Simulation summary

When CoFe (R-3m) (-0.75% uniaxial strain along [0001]) is calculated with PBEsol, the mean transverse normal strain is 0.270 %.
We ran PET-OMAD-S (machine-learned potential) on ordered Hg0.75Zn0.25Se (P3m1) and found that its elastic stiffness c44 is 13.88 GPa, its νH is 0.364, its longitudinal sound velocity vl (polycrystalline) is 3.110 km s⁻¹, its polycrystalline shear wave velocity is 1.437 km s⁻¹ and its Debye temperature from elastic wave velocities is 160.3 K.